Simulation summary

P42/nmc-phase ZrO2 whose cation sites are 3.12% Sr and whose O sites are 1.56% vacant, the vacancies compensating the dopant (εxx = εyy = +1% referred to the polar phase's (111) plane, this phase's own lowest-energy orientation, one SQS realization, Zr31SrO63) was studied in GGA-PBEsol (remark: the same calculation in r2SCAN+rVV10 missed its lab check; the tetragonal cell has distorted in this method), where its energy above the polar Pca2_1 film equals 15.7 meV per formula unit.
H migration by the interstitial mechanism in HfN (space group Fm-3m) was studied in RPBE on rescaled r2SCAN geometries (remark: not checked against measurements), where its migration barrier for 3D diffusion without ZPE correction equals 1.33 eV and its 3D diffusion barrier with r2SCAN zero-point correction equals 1.31 eV.